Task: estimate the AM05+U result for MgIn2ZnF6 (No. 225).
Answer: hole conductivity effective mass (directional harmonic mean) 1.418 m₀

Task: estimate the LDA result for LuSi2NbO8 (No. 119) (remark: doubtful).
Answer: hole conductivity effective mass (directional harmonic mean) 2.850 m₀

Q: What does SOGGA give for AuScTe2 (No. 122)?
A: The hole conductivity effective mass (directional harmonic mean) is 1.048 m₀.

Q: What does PBEsol give for Mg2Zn2TeS3 (No. 8) (remark: doubtful)?
A: The hole conductivity effective mass (directional harmonic mean) is 0.419 m₀.

Q: What does PBEsol give for CsNaPdH2 (No. 107)?
A: The hole conductivity effective mass (directional harmonic mean) is 0.584 m₀.

Q: What does revTPSS give for NaGaGeO4 (No. 82)?
A: The hole conductivity effective mass (directional harmonic mean) is 2.647 m₀.

Task: estimate the BLYP result for Sb2Te5 (No. 43) (remark: doubtful).
Answer: hole conductivity effective mass (directional harmonic mean) 1.277 m₀

Task: estimate the HSEsol result for Ag2Ga2SeTe3 (No. 5).
Answer: hole conductivity effective mass (directional harmonic mean) 0.209 m₀, Voigt–Reuss–Hill shear modulus 19.79 GPa, modulus of elasticity (Hill average) 52.81 GPa, max. Γ phonon freq. (computed cell) 231.9 cm⁻¹, ν (Hill average) 0.334 and polycrystalline P-wave velocity 3.636 km s⁻¹

Task: estimate the LDA result for Sc3In2N5 (No. 139) (remark: doubtful: the gap is so narrow that the bands may be inverted).
Answer: hole conductivity effective mass (directional harmonic mean) 0.507 m₀

Q: What does r2SCAN give for Rb2SF4Cl2 (No. 87)?
A: The hole conductivity effective mass (directional harmonic mean) is 2.138 m₀.

Task: estimate the r²SCAN+SOC result for Fr2SbIBr4 (No. 107).
Answer: hole conductivity effective mass (directional harmonic mean) 2.002 m₀

Task: estimate the r2SCAN result for SrMg5P4 (No. 164).
Answer: hole conductivity effective mass (directional harmonic mean) 0.364 m₀